Simulation summary

MS1 gives the (010) surface of MgVO3 [Cmcm] (20.3 Å film) a maximum local spin moment of 1.026 μ_B.
HSE06 hybrid DFT predicts that Pd substituting for Cu in Cu2GeTe3 [Cm] (1 in 10) (remark: doubtful: it includes the strain energy of another functional's geometry) has a substitution energy of 0.20 eV.
r2SCAN meta-GGA gives cadmium incorporated on the vanadium sublattice (Cd<sub>V</sub>) in wakefieldite (VYO<sub>4</sub>) (1 in 6) a cell spin magnetic moment of 3 μ_B and a maximum local spin moment of 0.589 μ_B.
r2SCAN meta-GGA predicts that indium incorporated on the zinc sublattice (In<sub>Zn</sub>) in ZnAu<sub>2</sub>Mg<sub>4</sub> [R-3m, No. 166] (1 in 7) has a density of electronic states g(E) within roughly 0.4 eV on either side of the Fermi level of 0.274 states/eV per atom.